DFT results

With r2SCAN meta-GGA, we obtain for Ni2CuZn4 (space group I4/mmm) an imaginary part of the interband dielectric function at 0.5 eV of 70, an imaginary part of the interband dielectric function at 0.75 eV of 54, an imaginary part of the interband dielectric function at 1 eV of 30, an imaginary part of the interband dielectric function at 1.25 eV of 19, an imaginary part of the interband dielectric function at 1.5 eV of 12 and an imaginary part of the interband dielectric function at 2 eV of 15.

Calculations on C16H32O4 (space group P-1) with r2SCAN+rVV10 yield a density of states effective mass for electrons of 23 m_0, an effective conduction band density of states (300 K) of 2.7e+21 cm⁻³, an energy separation to the next conduction band of 1.23 eV, a m<sub>h</sub> of 15 m_0, a hole DOS effective mass of 13 m_0 and a N<sub>v</sub> at room temperature of 1.1e+21 cm⁻³.

Calculations on Li<sub>5</sub>Cr<sub>2</sub>V<sub>3</sub>O<sub>10</sub> (space group P-1, No. 2) with r2SCAN+U yield a hole eff. mass (12° from [1−10]) of 5.8 m_0, a hole eff. mass (25° from [11−1]) of 20 m_0 and a m* of holes at 14° from the c-axis of 40 m_0.

With r2SCAN meta-GGA, we obtain for CaNi<sub>2</sub>Si<sub>2</sub> (space group P4/nmm, No. 129) a worst-axis resistivity scaling figure of merit ρ<sub>0</sub> × λ of 25.8 ×10⁻¹⁶ Ω m².